[r²SCAN on r²SCAN+rVV10 geometries] bare Al(111) surface, Cl atom (in Cl4Ta; bonded to Ta, and to Al of the surface; one of 2 alike) of the adsorbed product of the step TaCl5 → TaCl4* + Cl*, coverage 0.91 per nm² (remark: the product may have lower forms): Bader charge on Cl in the ground state = -0.74 e, Bader charge on core-ionised Cl, counting the hole's positive charge = -0.11 e, number of electrons gained by the adsorbate on core-hole formation from Bader analysis, which overestimates the charge transfer = 0.67
[ωB97M-V/SMD//B3LYP-D4] the aqueous oxidation of the Si-Ge bond of Si(OH)3-GeH3 (a cluster model of SiGe) by H2O2 with HF, 3 further explicit waters, etchant at 1 mol/L, its parts already together, multistep oxidation (remark: this method missed its lab check): electronic energy of the entrance-channel complex relative to the separated-reactant asymptote = -45.5 kJ mol⁻¹, TS1 electronic energy relative to infinitely separated reactants (Si-O bond forming, H transferring) = 4.4 kJ mol⁻¹, relative electronic energy of the adduct intermediate (separated reactants set to zero) = 8.4 kJ mol⁻¹, electronic energy of the second transition state relative to the separated reactants (Ge-O forms, Si-Ge breaks, O-O breaks and 3 H transfers) = 45.3 kJ/mol, product complex (PC) electronic energy relative to infinitely separated reactants = -546.3 kJ mol⁻¹
[HSE06 on r²SCAN geometries] a-InGaZnO (In:Ga:Zn = 2:1:1), Zn atom (bonded to 4 O; to 5 O without the defect; 3.02 Å from the defect) at interstitial H (charge -1; as a hydroxyl; nearest metals Zn at 2.4 Å, Zn at 2.4 Å, Ga at 2.8 Å, In at 2.9 Å and Ga at 3.0 Å) (remark: such values missed their lab check; a learned potential made the glass; it may ionize in a larger cell; metals trap two of the electrons, and in HSE06 such forms are almost never as stable as charge +1): C_Q (e²qQ/h) of ⁶⁷Zn = -19.8 MHz
[HSE06 on r²SCAN geometries] tetragonal silicon dioxide [P42/mnm], rutile-type structure, in tension along [001], other stresses relaxed (remark: the same calculation in r2SCAN missed its lab check; in r2SCAN an instability sets in before the peak): estimated ideal tensile strength σ_ideal at the r2SCAN peak-stress strain = 68.3 GPa
[HSE06] monoclinic ZrO2 [P21/c], C on O's site next to Cl on O's site, charge -2, spin 1/2, on the O site with 4 Zr at a mean 2.21 Å and the O site with 3 Zr at a mean 2.09 Å, about C1 symmetry, nucleus: Zr with 7 O at 2.06 to 2.28 Å, 3.11 Å from the atom with the most spin (remark: hardly checked against measurements for such a metal; much of the isotropic part may be the PAW potential's error; the isotropic part is numerically unsure by about 3 MHz; the orbital term is left out, and may be large; the isotropic part lacks core polarization): zirconium-91 principal hyperfine coupling (smallest in magnitude) = 15.9 MHz, intermediate-magnitude principal value of the ⁹¹Zr hyperfine tensor = 33.5 MHz, ⁹¹Zr principal hyperfine coupling constant of largest magnitude = 41.1 MHz
[LC-ωPBE-D3(BJ)/SMD//B3LYP-D4] the aqueous cleavage of the Si-N bond of Si(NH2)2(OH)-NHSiH3 (a cluster model of silicon nitride) by acid hydrolysis with H3O⁺, 4 further explicit waters, etchant at 1 mol/L, associative path (remark: this method missed its lab check): ΔG(INT4) vs. separated reactants (adduct, 25 °C) = -38.9 kJ mol⁻¹, free energy of TS5 (3 H transfers) relative to isolated reactants at 25 °C = -13.2 kJ mol⁻¹, free energy of intermediate 5 (adduct) at 25 °C with respect to the separated reactants = -82.1 kJ mol⁻¹, Gibbs free energy of TS6 (Si-N bond cleavage) relative to the separated reactants at 25 °C = -54.4 kJ mol⁻¹, G_rel of the product complex (25 °C, reference: infinitely separated reactants) = -111.9 kJ mol⁻¹
[r²SCAN+rVV10//rev-vdW-DF2] HCHO adsorbed on Ru(0001) precovered with 1.3 hfac per nm², 1.59 nm² cell, hfac: hexafluoroacetylacetonate (remark: the same calculation in rev-vdW-DF2 missed its lab check on clean surfaces; the clean surface's cell may differ in width): weakening of adsorption relative to the clean surface (positive if weaker) = -0.05 eV
[HSE06 ΔSCF on r²SCAN+rVV10 geometries] β-Si3N4(0001) with 6.0 NH2 and 6.0 NH per nm², C atom (in a molecule with no bond to the surface; bonded to H, 2 C and Zr; one of 5 alike) of intact adsorbed ZrCp(NMe2)3, coverage 0.67 per nm² (remark: not checked against measurements): core-level shift of C 1s relative to C bonded to H, 2 C and Zr in gaseous ZrCp(NMe2)3 = -0.55 eV
[B3LYP-D4/C-PCM] first intermediate in the aqueous cleavage of the Si-O bond of Si(NH2)(OH)2-OSiH3 (a cluster model of silicon oxynitride) by OH⁻ with N(CH3)4⁺, 3 further explicit waters, etchant at 1 mol/L, its parts already together, associative path; at this point: adduct: Si-O bond distance (bond to the leaving group) = 1.770 Å
[HISS + transition-state theory with r²SCAN prefactors] interstitial oxygen in amorphous In2O3, mean over sites (remark: a learned potential made the glass; not checked against measurements; it may sooner change its charge at most sites; a lower hop is often missed): log₁₀(k/s⁻¹) for lowest-barrier transfer of the O–O bond to a new O pair, q = 0, 100 °C = -9.6, log₁₀(k/s⁻¹) for lowest-barrier transfer of the O–O bond to a new O pair, q = 0, 250 °C = -3.2, log₁₀(k/s⁻¹) for lowest-barrier transfer of the O–O bond to a new O pair, q = 0, 400 °C = 0.4
[harmonic transition-state theory on optB88-vdW//rev-vdW-DF2] the reaction AlH(CH3)2* → AlH(CH3)* + CH3* on Al/Co-terminated CoAl(110) precovered with 14.3 Al per nm², 0.91 nm² cell (remark: the same calculation in rev-vdW-DF2 missed its lab check on clean surfaces' barriers; it may split as it lands): log10 of the forward rate constant in s⁻¹ at 200 °C = 11.2, log10 of the forward rate constant in s⁻¹ at 300 °C = 11.5, log10 of the forward rate constant in s⁻¹ at 400 °C = 11.7
[HSE06 band edges on the r²SCAN+rVV10 line-up] zero-bias junction of w-AlN(0001) with Ti-terminated TiN(111) on both sides, 8 cation planes thick, rock-salt TiN strained to fit the film, abrupt single-domain model, with 2/3 N added for each outermost cation at its top interface, polarized away from the top interface (remark: this method missed its lab check; an electrode reconstructed): φ_Bn at the interface where P points from the electrode into the film = 3.23 eV, Schottky barrier for electrons Φ_Bn (P toward the contact) = 2.63 eV, p-type SBH (polarization away from the interface) = 2.42 eV, depth of the valence-band maximum below the electrode Fermi level (P toward the interface) = 3.02 eV
[HSE06] ceria (cerium dioxide) [Fm-3m], gold at an interstitial site (remark: a further charge may be stable; a lower state may be missing; this method missed its lab check): highest thermodynamically stable charge state = 5 e, minimum stable charge state = 0.00 e
[r²SCAN molecular dynamics] clean TiN(100) surface after addition of 5.6 O/nm², recoil ejection of TiO2 from the surface, kick along the outward normal to the group TiO2 as a whole with ligands that it shared with its neighbours, which has 2 Ti-N and 2 O-Ti bonds to the surface and whose Ti lies 1.04 Å below the highest atom, 0.71 nm² cell at 0 K, one trajectory after a recoil of 16.89 eV: maximum retarding force on the recoiling TiO2 fragment = 7.74 eV/Å, TiO2 displacement along the outward normal at peak force = 0.610 Å, emission angle θ with respect to the surface normal as the TiO2 comes clear = 1 deg, E_∥ of TiO2 as it clears the surface = 0.00 eV, kinetic part of the TiO2 rovibrational energy at escape = 0.85 eV, lattice kinetic energy as the departing TiO2 clears the slab = 1.32 eV
[r2SCAN] VSi2 [P6222], S migration by the interstitial mechanism, on the way S takes a site of Si and pushes that atom out, at the highest saddle for diffusion within the (001) plane, S next to 2 V and 6 Si: Bader charge on S = -1.71 e, volume of the S atom's Bader basin = 15.3 Å³
[PBEsol ΔSCF on r²SCAN+rVV10 geometries] hydroxylated α-Al2O3(0001) surface with 15.3 bridging OH groups per nm², C atom (in CH3AlClO3; bonded to 2 H, O and Al) of the adsorbed product of the step O-AlMeCl* + O3 → O-AlCl(CH2-OOOH)* (earlier: AlMe2Cl monomer binds at O-H and loses Me as CH4), coverage 0.73 per nm² (remark: its lab check passed, but had no case like this; the product may have lower forms): C 1s binding energy (referenced to the vacuum level of the adsorbate-free surface, calibrated to one measured line) = 288.99 eV